Q: What does r²SCANh give for CSi (No. 136) (-0.8% (001) biaxial strain)?
A: The calculated minimum direct band gap is 3.722 eV.
When unstrained CSi (3C, F-43m) is measured, the smallest direct gap is 6.0 eV (298 K).